{"formula": "baddeleyite-type NbON", "case": "O_i center", "xc": "r²SCAN with HSE06 band edges", "number of unpaired spins in charge state +4": 0.00, "number of unpaired spins in charge state +3": 1, "number of unpaired spins in charge state +2": 0.00, "number of unpaired spins in charge state +1": 1, "number of unpaired spins in charge state 0": 0.00, "number of unpaired spins in charge state -2": 0.00}
{"formula": "SrNH", "sg": "Pnma, #62", "case": "Ba_Sr center", "xc": "r²SCAN with HSE06 band edges", "number of unpaired spins in charge state +1": 1, "number of unpaired spins in charge state 0": 0.00}